Computed values

hexagonal Zn2Mo3O8 (P6_3mc), Cu_{Zn} by r²SCAN, against HSE06's band edges -> defect's donor level, below the conduction-band bottom 2.13 eV, defect's deepest level, from the nearer band edge 1.23 eV, defect's acceptor level, above the valence-band top 1.70 eV, defect's classical barrier to capture 0.93 eV, peak energy of the acceptor's emission 1.27 eV